Calculated properties

- elementary step Rh(CH2CHCH2)3* → Rh(CH2CHCH2)2(CH2CHCH)* + H* on NH-covered Rh(111) with 5.7 preadsorbed NH per nm², lateral cell area: 1.57 nm²: harmonic transition-state theory on rev-vdW-DF2 (remark: this method missed its lab check on clean surfaces' barriers; the barrier may be too low, as DFT didn't follow the whole path; any barrier to entering the layer is left out; DFT didn't follow the whole path; may be too fast, as any rise to the separated fragments isn't counted) log10 of the probability of reaction per impinging gas molecule at 300 °C, provided the layer does not block it -5.8
- reaction Ru(C6H6)(chd)* → Ru(chd)* + C6H6* on Ru(0001) precovered with 7.5 O per nm², 1.59 nm² cell, chd: 1,3-cyclohexadiene: harmonic transition-state theory on RPBE//rev-vdW-DF2 (remark: any barrier to entering the layer is left out; DFT didn't follow the whole path; the saddle is mainly another motion than the bond's breaking; may be too fast, as any rise to the separated fragments isn't counted) log10 of the probability of reaction per impinging gas molecule at 300 °C, provided the layer does not block it -21.6
- the reaction CH3OH* → CH3O* + H* on Mo(110) precovered with 7.1 F per nm², 1.12 nm² cell: harmonic transition-state theory on optB88-vdW//rev-vdW-DF2 (remark: the same calculation in rev-vdW-DF2 missed its lab check on clean surfaces' barriers; the barrier may be too high, as the path starts above the reactants' lowest state; the layer rearranges into a higher form than its reference, and a lower one may exist; any barrier to entering the layer is left out) log10 of the probability of reaction per impinging gas molecule at 300 °C, provided the layer does not block it -0.3